Calculations on Cs2AgAuI3Cl3 (Amm2, no. 38) (Amm2 site ordering, fraction of unlike pairs = 67%) with PBEsol+D3(BJ) (remark: doubtful: it includes the strain energy of another functional's geometry) yield an energy relative to the Fmm2 order of -12.07 meV/atom.

Calculations on In2Al2As3P (P1) with PBE+D3(BJ) (remark: doubtful: it includes the strain energy of another functional's geometry) yield an energy relative to the Fmm2 order of 0.818 meV/atom.

Calculations on Ga2Al2Sb3As (Pm, no. 6) with DFT (PBE) yield an energy relative to the Fmm2 order of -0.430 meV/atom.

With DFT (PBE), we obtain for Nb4CN3 (P-6m2, no. 187) (remark: doubtful: it includes the strain energy of another functional's geometry) an energy relative to the Fmm2 order of 1.132 meV/atom.